DFT results

Within r²SCAN, Lu2Mn3Ir (#194) is found to have a formation energy of -0.44 eV/atom. LiFeTiO4 (#74) was studied in r²SCAN+rVV10, where its formation energy equals -2.53 eV/atom. Within GGA-PBE, Ba2CuNiO4 (I-42m) is found to have a formation energy of -1.60 eV/atom. Ba3H3O (#162) was studied in r²SCAN+rVV10, where its formation energy equals -1.15 eV/atom. Na2Mo2O7 (#162) was studied in GGA-PBE, where its formation energy equals -2.06 eV/atom. Experiment gives Na2Mo2O7 (Cmce) a formation enthalpy of -2245.1 kJ/mol, or -2.1153 eV/atom (298 K). CoMn2O4 (Cm) was studied in r²SCAN+rVV10, where its formation energy equals -1.86 eV/atom. Within r²SCAN+U, Li3Ni4Al3O10 (#6) is found to have a formation energy of -2.27 eV/atom. β-Be3N2 was studied in GGA-PBE, where its formation energy equals -1.02 eV/atom. As measured, it has a formation enthalpy of -571.1 kJ/mol, or -1.184 eV/atom (hexagonal, 298.15 K). Y2Co12Ni5 (#12) was studied in r²SCAN, where its formation energy equals -0.11 eV/atom. Na2MnPdF6 (#14) was studied in r²SCAN+U, where its formation energy equals -2.53 eV/atom. Within r²SCAN+rVV10, pyrite-type PtP2 (Pa-3) is found to have a formation energy of -0.80 eV/atom. Within r²SCAN, Ti4RhCd (P4/mmm) is found to have a formation energy of -0.35 eV/atom. Rb4CrTe3 (Cmcm) was studied in r²SCAN, where its formation energy equals -0.91 eV/atom. Within GGA-PBE, AgAuF9 (#1) is found to have a formation energy of -0.77 eV/atom. Within r²SCAN+U, NaMnVF6 (#102) is found to have a formation energy of -3.10 eV/atom. Within r²SCANh, E-phase TiNiSi is found to have a formation energy of -0.90 eV/atom. Within r²SCAN+D4, O (#41) is found to have a formation energy of 0.53 eV/atom. Within HSE, BaAu2SiS4 (#23) is found to have a formation energy of -0.96 eV/atom. Within r²SCAN+U, Fe3VO4(OH)4 (Cm) is found to have a formation energy of -1.57 eV/atom. Within r²SCAN, U2SiN4 (#139) is found to have a formation energy of -1.34 eV/atom. Al(OH)F2 (Cmm2) was studied in r²SCAN, where its formation energy equals -2.91 eV/atom. Mn2(PO4)F (#15) was studied in r²SCAN+rVV10, where its formation energy equals -2.49 eV/atom. Within r²SCAN, MgNiO2(OH)2 (#6) (no spin) is found to have a formation energy of -1.45 eV/atom. Within GGA-PBEsol, RbSnF3 (#159) is found to have a formation energy of -2.43 eV/atom. Within r²SCAN, CeTl (#63) is found to have a formation energy of -0.42 eV/atom. Fe2Al3S7 (#1) was studied in r²SCAN+rVV10, where its formation energy equals -0.94 eV/atom. La2ZnZrO6 (#14) was studied in r²SCAN, where its formation energy equals -3.31 eV/atom. Ta4C3N (#194) was studied in r²SCAN, where its formation energy equals -0.79 eV/atom. KPbF3 (#161) was studied in PBE0, where its formation energy equals -2.58 eV/atom. Ca2Ni3Sn (P63/mmc) was studied in r²SCAN, where its formation energy equals -0.25 eV/atom. Within r²SCAN, RbBaCuO2 (#63) (no spin) is found to have a formation energy of -1.73 eV/atom. Within GGA-PBEsol, LiAgS (#138) is found to have a formation energy of -0.70 eV/atom.